{"formula": "CsRb2Ag3AsP", "sg": "R3m, rhombohedral", "xc": "r2SCAN meta-GGA", "remark": "doubtful", "direction-averaged hole mass mh (harmonic mean) [m_0]": 0.899}